Pb8Sn7WTe16 (Cm) was studied in r2SCAN+rVV10, where its shear modulus equals 20 GPa and its Young's modulus equals 52 GPa.
Within r2SCAN meta-GGA, CoSrGe₂O₆ (C2/c, #15) is found to have a volume of 12.6 Å³/atom.